First-principles data

crystal & symmetry & system & theory & remark & result \\
\hline
beta-AuTi3 & - & Ag substitutional on Ti, 1 in 24 & HSE12s & - & N(E) within ~0.4 eV of E_F 0.667 states/eV per atom \\
PdPtGe4 & R-3m & Ag substitutional on Pt, 1 in 4 & r2SCAN & - & N(E) within ~0.4 eV of E_F 0.396 states/eV per atom \\
La4Zn2In & R-3m & neutral In-on-La antisite (10-fold site), 28-atom cell & r2SCAN & - & N(E) within ~0.4 eV of E_F 0.927 states/eV per atom \\
MgSc2Hf & P4/mmm & neutral Mg-on-Sc antisite, 48-atom cell & PBEsol & - & N(E) within ~0.4 eV of E_F 1.041 states/eV per atom \\
Hf2Zr3Sb3 & P63/mcm & Ti substituting for Hf, 1 in 8 & rev-vdW-DF2 & - & N(E) within ~0.4 eV of E_F 0.848 states/eV per atom \\
OsRb2F6 & P-3m1 & neutral F vacancy defect, 27-atom cell & PBEsol & - & N(E) within ~0.4 eV of E_F 0.428 states/eV per atom; electron spin polarization in an energy window around E_F -98.69 %; cell spin magnetic moment 7 Bohr magnetons; maximum spin magnetic moment on a single atom 1.656 Bohr magnetons \\
WRb2ClI4Br & I4mm & - & mBEEF & - & N(E) within ~0.4 eV of E_F 0.830 states/eV per atom \\
MoWNb2Si8 & Cmm2 & - & r2SCAN & - & N(E) within ~0.4 eV of E_F 0.247 states/eV per atom \\
Pd2NpSi2 & I4/mmm & Sb substitutional on Si, 1 in 10 & LDA & not the ground state & N(E) within ~0.4 eV of E_F 1.774 states/eV per atom; electron spin polarization in an energy window around E_F 65.56 %; cell spin magnetic moment 18.55 Bohr magnetons; maximum spin magnetic moment on a single atom 3.469 Bohr magnetons \\
Sc2SbTe & P4/mmm & Se substitutional on Te, 1 in 8 & r2SCAN+SOC & - & N(E) within ~0.4 eV of E_F 0.483 states/eV per atom \\
MoFeO4 & F-43m & As substitutional on O, 1 in 16 & HSE06 & - & N(E) within ~0.4 eV of E_F 0.001 states/eV per atom; cell spin magnetic moment 17 Bohr magnetons; maximum spin magnetic moment on a single atom 3.632 Bohr magnetons \\
YB6 & Pm-3m & Cl substitutional on B, 1 in 24 & vdW-DF3-opt1 & - & N(E) within ~0.4 eV of E_F 0.142 states/eV per atom \\